ReHg8As7P8 [P1] / r2SCAN+rVV10 / magnetization M: 0.00 Bohr magnetons per atom
ScHf5N4 [C2/m], B in an interstitial position (B_i) / r²SCAN / interstitial boron binding energy: 2.05 eV / relaxation volume Ω_rel of an interstitial boron atom: 5.0 Å^3 / change in total magnetic moment of the cell on adding one B atom: 0.00 μ_B